Calculations on a native O interstitial complexed with Hf replacing Si in alpha-quartz SiO2 (charge +2, spin 1, about C1 symmetry, nucleus: O with 2 Si at 1.61 to 1.62 Å, 2.57 Å from the atom with the most spin) with r2SCAN on HSE06 geometries yield a quadrupole coupling eQVzz/h of ¹⁷O of -5.05 MHz and a net spin on the atom (in its Voronoi cell) of 0.020 electrons.

With r2SCAN+rVV10, we obtain for a free-standing (101) slab of tetragonal (P42/nmc) Hf0.5Zr0.5O2 with 6 cation layers (indexing cell 3.6 × 3.6 × 5.2 Å, Hf–Zr alternating-plane order, bare faces, 2 Ga-for-Hf and 1 O vacancy per 45 Å² cell, dopants in the second cation layer from the surface) (remark: not checked against measurements; the doped film is only metastable) a mean change on doping in the bond vectors of cation layer 1 (counted from the face near the dopants) of 0.59 Å, a mean change on doping in the bond vectors of cation layer 2 (counted from the face near the dopants) of 0.54 Å, a mean change on doping in the bond vectors of cation layer 3 (counted from the face near the dopants) of 0.13 Å, a mean change on doping in the bond vectors of cation layer 4 (counted from the face near the dopants) of 0.03 Å, a mean change on doping in the bond vectors of cation layer 5 (counted from the face near the dopants) of 0.01 Å and a mean change on doping in the bond vectors of cation layer 6 (counted from the face near the dopants) of 0.01 Å.

With HSE06 on r2SCAN geometries, we obtain for an O atom (bonded to 1 In, 1 Ga and 2 Zn; to 1 In, 1 Ga and 1 Zn without the defect; 3.12 Å from the defect) at an O vacancy holding two H (charge +2; as one H on metal and a hydroxyl; the missing O was bonded to 1 Ga and 3 Zn; nearest metals Zn at 1.9 Å, Zn at 2.0 Å, Zn at 2.3 Å, Ga at 3.1 Å and Zn at 3.4 Å) in amorphous indium gallium zinc oxide with an atomic ratio of In:Ga:Zn = 2:1:3 (remark: such values missed their lab check; a learned potential made the glass) a quadrupole coupling C_Q of ¹⁷O of -3.77 MHz.

Calculations on the band of the symmetric N-H stretch of weakly hydrogen-bonded NH2 bonded to Si (one mode per cell) at the reacting site after the step N-H* + N-HfCl3* → (N)2HfCl2* + HCl (earlier: HfCl4 binds at N-H and loses Cl as HCl) on β-Si3N4(0001) with 6.0 NH2/nm² and 6.0 NH/nm² (computational cell 1.5 nm² in area) with rev-vdW-DF2 (remark: not checked against measurements; the product may have lower forms) yield an infrared intensity (per cell, field normal to the surface) of 1.5 km/mol.

Calculations on a vacancy on the Zr sublattice complexed with W replacing Hf in ordered Hf0.5Zr0.5O2 in Pc, no. 7 (polar orthorhombic phase, Hf and Zr in alternate (001) planes, charge -3, spin 1/2, about C1 symmetry, nucleus: O with 1 W at 1.77 Å and 1 Zr at 2.20 Å, 1.77 Å from the atom with the most spin) with PBEsol on HSE06 geometries yield an isotropic ¹⁷O hyperfine coupling a of 0.91 MHz, an axial ¹⁷O hyperfine coupling b (A∥ = a + 2b) of -2.40 MHz, a quadrupole coupling eQVzz/h of ¹⁷O of 1.20 MHz and a net spin on the atom (in its Voronoi cell) of -0.006 electrons.

With ωB97M-V//r2SCAN+rVV10, we obtain for the reaction Sn* + 4 F* + 2 CH3SH(g) → Sn vacancy + SnF2(SCH3)2(g) + 2 HF(g) at a top Sn atom (originally bonded to 6 F) on SnF4 (001) surface (periodic surface cell, 1.65 nm² in area) (remark: r2SCAN+rVV10 missed its lab check on which materials etch) an overall reaction energy per atom removed of 3.74 eV.

Calculations on a recoiling N atom in BN (hexagonal BN structure, bonded to 3 B, 192-atom cell at 0 K, at r2SCAN+rVV10's lattice, kicked along [0.76 -1 0.24 -0.22], 24° from pointing at a bonded neighbour, on a line that passes 0.6 Å from the B atom 1.3 Å ahead, one trajectory after a recoil of 32.6 eV) with r2SCAN molecular dynamics yield a distance of the struck atom from its site (at 2.66 fs) of 0.53 Å, a distance of the struck atom from its site (at 3.76 fs) of 0.70 Å, a distance of the struck atom from its site (at 5.73 fs) of 0.92 Å, a distance of the struck atom from its site (at 8.14 fs) of 1.14 Å, a distance of the struck atom from its site (at 11.53 fs) of 1.41 Å and a distance of the struck atom from its site (at 18.23 fs) of 1.84 Å.

Calculations on the reaction Ga-O + HCl → Ga-Cl + H-O of one molecule with one Ga-O bond in amorphous InGaZnO4 (at one 1.84 Å bond picked as typical, with the attacked Ga bonded to 4 O, and the leaving O to 2 Ga and 1 Zn at angles of 115° and 122° to the bond) with r2SCAN+rVV10 (remark: a learned potential made the glass) yield a computed gap of the cell at Γ (before the molecule comes) of 1.43 eV.

With r2SCAN, we obtain for a vacancy on the P sublattice complexed with Mg replacing Ga in GaP (charge state 0) (remark: such values missed their lab check, which had only other elements; one k-point can split like atoms by about 0.3 eV) an initial-state P 2p binding-energy shift from the perfect crystal (mean over 2 atoms 4.0 Å from the defect's centre) of 0.22 eV, an initial-state Ga 2p binding-energy shift from the perfect crystal (mean over 2 atoms 4.1 Å from the defect's centre) of -0.21 eV, an initial-state P 2p binding-energy shift from the perfect crystal (mean over 2 atoms 4.6 Å from the defect's centre) of 0.10 eV and an initial-state P 2p binding-energy shift from the perfect crystal (one atom 4.7 Å from the defect's centre) of 0.25 eV.

With LDA on r2SCAN+rVV10 geometries, we obtain for a shorted thin-film capacitor of wurtzite-structured Ga0.67Sc0.33N(0001) with Al-terminated IrAl(001) as top and bottom electrodes (film thickness: 8 cation planes, alloy order: zigzag minority-cation chains, electrodes: CsCl-type IrAl strained to the film, interfaces: abrupt, single domain) (remark: the same calculation in r2SCAN+rVV10 missed its lab check; includes any change in the interface's bonding) a change in the electron barrier on polarization switching (pointing away from the electrode minus toward it) of -1.14 eV.

With RPBE, we obtain for Si2N2O in Cmc2_1, no. 36 (Si2N2O-type (a > b > c), shear in the [001] direction on the (100) plane, remaining stresses relaxed to zero) a true shear stress (at 34.1% shear strain) of 17.1 GPa and a true shear stress (at 35% shear strain) of 15.4 GPa.

With PBEsol ΔSCF on HSE06 geometries, we obtain for an O atom (bonded to 3 Al at 1.73 to 1.89 Å; 2.9 Å from the defect's centre; 3.2 Å into the amorphous Al2O3 from the interface) at an O vacancy with added N (charge -1; 5.3 Å into the amorphous Al2O3 from the interface) in a stack of non-crystalline Al2O3 layer over a non-crystalline In3GaZn2O8 underlayer (remark: atoms' shifts narrowly missed their lab check; one small model of the interface) a core-level O 1s binding-energy shift (relative to the mean line inside the amorphous Al2O3 without the defect) of -0.73 eV, an initial-state part of the O 1s shift (relative to the mean line inside the amorphous Al2O3 without the defect) of -0.79 eV and a final-state (screening) part of the O 1s shift (relative to the mean line inside the amorphous Al2O3 without the defect) of 0.06 eV.

With HSE06, we obtain for Sn replacing Y in bixbyite Y2O3 (charge -2, spin 1/2, on the Y site with 6 O at a mean 2.28 Å, about C3 symmetry, nucleus: Sn with 3 O at 2.39 to 2.40 Å, part of the defect and with the most spin) (remark: this charge is never the stable one; the isotropic part lacks core polarization) a principal ¹¹⁹Sn hyperfine value (smallest in size) of -108 MHz, a principal ¹¹⁹Sn hyperfine value (middle in size) of 1186 MHz and a principal ¹¹⁹Sn hyperfine value (largest in size) of 1186 MHz.

With HSE06, we obtain for substitutional In complexed with substitutional Au in Si (charge 0, spin 1, about C3v symmetry, nucleus: Si with 3 Si at 2.33 to 2.35 Å and 1 In at 2.54 Å, 4.26 Å from the atom with the most spin, mean of 3 alike) (remark: the ground state is unsure) a net spin on the atom (in its Voronoi cell) of 0.039 electrons, a net s spin on the atom (in its PAW sphere) of 0.002 electrons and a net p spin on the atom (in its PAW sphere) of 0.017 electrons.

With HISS, we obtain for a vacancy on the Si sublattice complexed with Mg replacing Si in 4H-SiC (Si_k–Si_k site pair, M(q = -1) = 1 μ_B, M(q = -2) = 2 μ_B, with the q = -2 state metastable) (remark: the same atoms are lower as another defect; may be a broken-symmetry spin state; the spin is unsure; the pair isn't bound at some charges; such barriers missed their lab check, and real ones can be far lower) a classical capture barrier from the configuration-coordinate curves (electron capture at charge -1) of 2.16 eV, a Marcus capture barrier (electron capture at charge -1) of 0.41 eV and a Marcus capture barrier (hole capture at charge -2) of 0.98 eV.

Calculations on SiF3I_ads → SiF3_ads + I_ads on silicon-terminated Mo5Si3(110) with harmonic transition-state theory on RPBE//rev-vdW-DF2 yield a log10 of the backward rate constant in s⁻¹ (300 °C, per site at unit coverages) of -3.6 and a log10 of the reaction probability per collision from the gas (300 °C) of -10.7.

Calculations on the protolysis AlH(CH3)2 + HN(CH3)2 → AlH(N(CH3)2)(CH3) + CH4 (gas phase) with PBE0-D3(BJ)//ωB97X-D3(BJ) yield a reaction enthalpy at 298 K of -98.6 kJ/mol.

Calculations on a parallel bilayer of CdI2-type ZnBr2 on HfSe2 in AbC AbC stacking (sites lettered from the bottom, anions in capitals, strained to a common lattice) with rev-vdW-DF2 with spin-orbit coupling (remark: not checked against measurements) yield a valence band maximum relative to the vacuum above (at Γ) of -5.397 eV, a share of the valence band maximum on layer 1 from the bottom of 100 %, a share of the valence band maximum on layer 2 from the bottom of 0.00 %, a conduction band minimum relative to the vacuum above (at M) of -5.078 eV, a share of the conduction band minimum on layer 1 from the bottom of 99 % and a share of the conduction band minimum on layer 2 from the bottom of 1 %.

Calculations on an ordered monolayer of the carboxylic acid C7HF5O2 (R-COOH → RCOO* + ½ H2, R = pentafluorophenyl) on Pt(111) (clean surface) (molecular coverage 3 nm⁻², 1 per periodic cell) with rev-vdW-DF2 (remark: this kind of calculation missed its lab check; such tilts were far too large) yield a tilt of the tails from the surface normal of 5 degrees.

With HSE06, we obtain for S on Ge's site next to Si on Ge's site in diamond-cubic Ge in Fd-3m (at the measured lattice, charge +1, spin 1/2, about Cs symmetry, nucleus: Ge with 3 Ge at 2.42 Å, with the most spin) (remark: the isotropic part lacks core polarization) an isotropic ⁷³Ge hyperfine coupling a of -168 MHz and an axial ⁷³Ge hyperfine coupling b (A∥ = a + 2b) of -23.3 MHz.

Calculations on layered hexagonal (held flat) GaN with Zn on 6.25% of the cation sites and W on 2.08% of the cation sites (stress-free, one quasi-random Ga44Zn3WN48 cell) with r2SCAN+rVV10 (remark: not checked against measurements) yield a lattice constant a of 3.308 Å and a lattice constant c of 4.718 Å.

With r2SCAN, we obtain for interstitial O in amorphous In-Ga-Zn-O with an In:Ga:Zn atomic ratio of 4:2:3 (site average) (remark: a learned potential made the glass; not checked against measurements; it may sooner change its charge at some sites; a lower hop is often missed; the sites that gave a value needn't be typical) a lowest single-hop barrier (charge -2, the spare oxide ion moves on) of 0.64 eV.

With r2SCAN on rescaled PBEsol geometries, we obtain for a freestanding 0.79 nm (0001) film of Co in P6_3/mmc, no. 194 (slab of 4 atomic layers, ordered O adlayer (9.6 atoms/nm²) on the top surface, 300 K, transport along [11-20]) (remark: not checked against measurements) a ballistic conductance per width of 7.97 G₀/nm, a ballistic conductance per cross-sectional area of 0.772 ×10¹⁵ S/m², a ratio to the bulk's ballistic conductance per area of 0.728, a ratio to the bulk's conductivity (at the same constant relaxation time) of 0.480 and a share of the ballistic conductance in the majority spin channel of 38 %.

With r2SCAN+rVV10, we obtain for a 0°-aligned GaSe bilayer with one layer shifting laterally from AbbA BccB to AbbA CaaC registry (under 8 GPa of vertical compressive stress, atomic planes lettered upward, capitals mark anions) (remark: not checked against measurements; the shear stress is rough) a peak interlayer shear stress of 1471 MPa.